First-principles data

Task: estimate the r2SCAN+rVV10 result for atomically adsorbed chlorine on bare α-Al2O3(1-102) (surface coverage 0.82 /nm²).
Answer: shortest Cl-Al bond length between adsorbate and surface 2.35 angstrom